Formula & Symmetry & System & Method & Result & expt. \\
\hline
NiRb4O4 & C2/m & - & r2SCAN+SOC & maximum site-projected spin moment 0.962 Bohr magnetons; maximum absolute m_orb over all atomic sites 0.084 Bohr magnetons & - \\
MgGdAsO & P4/nmm & - & r²SCAN & maximum site-projected spin moment 6.755 Bohr magnetons & - \\
MnRh2WO8 & Cmmm & -3.6% biaxial strain in the (100) plane, other dimensions held & HSE06 & maximum site-projected spin moment 2.883 Bohr magnetons & - \\
V2AgO6 & P-1 & - & B1WC & maximum site-projected spin moment 0.493 Bohr magnetons & - \\
Mo2NbTiO6 & R3 & at 5 GPa & HSE06 & maximum site-projected spin moment 1.954 Bohr magnetons & - \\
α-MnSO4 & - & under +4.5% shear between [010] and [100] & mBJ & maximum site-projected spin moment 4.629 Bohr magnetons & unstrained MnSO4 (orthorhombic, Cmcm): ordered moment = 4.8 μB (for Mn, 4.2 K) \\
CrOCl & - & 2D sheet, uniaxially strained in-plane by -1%, normal to a shortest lattice vector & LAK & maximum site-projected spin moment 2.910 Bohr magnetons & - \\
CrSiO3 & Pmma & at the lattice parameters of ZnSiO3 & HSE06 & maximum site-projected spin moment 3.677 Bohr magnetons & - \\